{"compound": "CaLuS2", "space_group": "P4/mmm", "method": "LDA", "elastic constant C13 [GPa]": 21.29, "elastic constant C33 [GPa]": 245.3, "elastic constant C44 [GPa]": 41.81, "Poisson's ratio (Hill average)": 0.237, "longitudinal speed of sound in a polycrystal [km/s]": 5.424, "transverse speed of sound in a polycrystal [km/s]": 3.184}